Holes in Ba₆HfO₈ (Fm3̄m, No. 225) was studied in HSE06 + SOC, where its S (600 K, doping 1e+18 cm⁻³) equals 776 μV/K, its S (600 K, doping 1e+19 cm⁻³) equals 578 μV/K, its S (600 K, doping 1e+20 cm⁻³) equals 382 μV/K and its S (600 K, doping 1e+21 cm⁻³) equals 196 μV/K.
Within r2SCAN + SOC, electrons in WO3 (Im-3) (remark: The undoped crystal's own electrons and holes change the coefficient by 10 μV/K or more up to 10¹⁸ per cm³ at 900 K, and the second set's often at heavier doping and lower temperature too. Those values hang on the gap, and on giving electrons and holes the same relaxation time. r2SCAN usually makes a gap too narrow. HSE06 gives these bands a gap of 1.89 eV) is found to have a S (600 K, doping 1e+18 cm⁻³) of -571 μV/K, a S (600 K, doping 1e+19 cm⁻³) of -377 μV/K, a S (600 K, doping 1e+20 cm⁻³) of -212 μV/K and a S (600 K, doping 1e+21 cm⁻³) of -81 μV/K.
Within HSE06 + SOC, electrons in CaCu2F8 (I422) is found to have a S (600 K, doping 1e+18 cm⁻³) of -800 μV/K, a S (600 K, doping 1e+19 cm⁻³) of -602 μV/K, a S (600 K, doping 1e+20 cm⁻³) of -404 μV/K and a S (600 K, doping 1e+21 cm⁻³) of -209 μV/K.
Within HSE06 + SOC, n-type carriers in Sr₃CaPtO₆ (R3̄c, No. 167) is found to have a S (600 K, doping 1e+18 cm⁻³) of -826 μV/K, a S (600 K, doping 1e+19 cm⁻³) of -627 μV/K, a S (600 K, doping 1e+20 cm⁻³) of -429 μV/K and a S (600 K, doping 1e+21 cm⁻³) of -230 μV/K.
N-type carriers in Rb₂Pd₃S₄ (Fmmm, No. 69) was studied in r2SCAN + SOC (remark: The undoped crystal's own electrons and holes change the coefficient by 10 μV/K or more up to 10¹⁸ per cm³ at 900 K, and the second set's often at heavier doping and lower temperature too. Those values hang on the gap, and on giving electrons and holes the same relaxation time. r2SCAN usually makes a gap too narrow. HSE06 gives these bands a gap of 2.20 eV), where its S (600 K, doping 1e+18 cm⁻³) equals -715 μV/K, its S (600 K, doping 1e+19 cm⁻³) equals -516 μV/K, its S (600 K, doping 1e+20 cm⁻³) equals -320 μV/K and its S (600 K, doping 1e+21 cm⁻³) equals -131 μV/K.
Within r2SCAN + SOC, holes in ErAl₃(BO₃)₄ (R32, No. 155) (remark: The holes are so heavy that they may hop rather than move in bands, which the calculation assumes) is found to have a S (600 K, doping 1e+18 cm⁻³) of 906 μV/K, a S (600 K, doping 1e+19 cm⁻³) of 709 μV/K, a S (600 K, doping 1e+20 cm⁻³) of 511 μV/K and a S (600 K, doping 1e+21 cm⁻³) of 317 μV/K.
Holes in As₂Se₃ (P1̄, No. 2) was studied in HSE06 + SOC, where its S (600 K, doping 1e+18 cm⁻³) equals 588 μV/K, its S (600 K, doping 1e+19 cm⁻³) equals 390 μV/K, its S (600 K, doping 1e+20 cm⁻³) equals 198 μV/K and its S (600 K, doping 1e+21 cm⁻³) equals 50 μV/K.
N-type carriers in C₄H₁₂N₁₂Na₂O₆ (C2/m, No. 12) was studied in r2SCAN + SOC (remark: The electrons are so heavy that they may hop rather than move in bands, which the calculation assumes), where its S (600 K, doping 1e+18 cm⁻³) equals -754 μV/K, its S (600 K, doping 1e+19 cm⁻³) equals -556 μV/K, its S (600 K, doping 1e+20 cm⁻³) equals -356 μV/K and its S (600 K, doping 1e+21 cm⁻³) equals -143 μV/K.
Within r2SCAN + SOC, n-type carriers in Sc₂AlF₉ (P3̄m1, No. 164) (remark: The electrons are so heavy that they may hop rather than move in bands, which the calculation assumes) is found to have a S (600 K, doping 1e+18 cm⁻³) of -880 μV/K, a S (600 K, doping 1e+19 cm⁻³) of -682 μV/K, a S (600 K, doping 1e+20 cm⁻³) of -483 μV/K and a S (600 K, doping 1e+21 cm⁻³) of -285 μV/K.
N-type carriers in melilite-type Sr₂ZnGe₂O₇ was studied in HSE06 + SOC, where its S (600 K, doping 1e+18 cm⁻³) equals -466 μV/K, its S (600 K, doping 1e+19 cm⁻³) equals -271 μV/K and its S (600 K, doping 1e+20 cm⁻³) equals -106 μV/K.
Holes in SrAg₂S₂ (P3̄m1, No. 164) was studied in r2SCAN + SOC, where its S (600 K, doping 1e+18 cm⁻³) equals 722 μV/K, its S (600 K, doping 1e+19 cm⁻³) equals 524 μV/K, its S (600 K, doping 1e+20 cm⁻³) equals 330 μV/K and its S (600 K, doping 1e+21 cm⁻³) equals 154 μV/K.
Holes in Bi2O3 (P21/c) was studied in r2SCAN + SOC, where its S (600 K, doping 1e+18 cm⁻³) equals 699 μV/K, its S (600 K, doping 1e+19 cm⁻³) equals 500 μV/K, its S (600 K, doping 1e+20 cm⁻³) equals 303 μV/K and its S (600 K, doping 1e+21 cm⁻³) equals 110 μV/K.
N-type carriers in Ba₂SrO₃ (P3̄m1, No. 164) was studied in r2SCAN + SOC, where its S (600 K, doping 1e+18 cm⁻³) equals -609 μV/K, its S (600 K, doping 1e+19 cm⁻³) equals -411 μV/K, its S (600 K, doping 1e+20 cm⁻³) equals -220 μV/K and its S (600 K, doping 1e+21 cm⁻³) equals -71 μV/K.
Holes in SnTaNbO₆ (Cm, No. 8) was studied in r2SCAN + SOC, where its S (600 K, doping 1e+18 cm⁻³) equals 765 μV/K, its S (600 K, doping 1e+19 cm⁻³) equals 567 μV/K, its S (600 K, doping 1e+20 cm⁻³) equals 369 μV/K and its S (600 K, doping 1e+21 cm⁻³) equals 175 μV/K.
Holes in La₄TiO₄Se₄ (C2/m, No. 12) was studied in HSE06 + SOC, where its S (600 K, doping 1e+18 cm⁻³) equals 701 μV/K, its S (600 K, doping 1e+19 cm⁻³) equals 503 μV/K, its S (600 K, doping 1e+20 cm⁻³) equals 306 μV/K and its S (600 K, doping 1e+21 cm⁻³) equals 116 μV/K.
Within HSE06 + SOC, holes in wittichenite-type Cu₃SbS₃ is found to have a S (600 K, doping 1e+18 cm⁻³) of 695 μV/K, a S (600 K, doping 1e+19 cm⁻³) of 497 μV/K, a S (600 K, doping 1e+20 cm⁻³) of 303 μV/K and a S (600 K, doping 1e+21 cm⁻³) of 130 μV/K.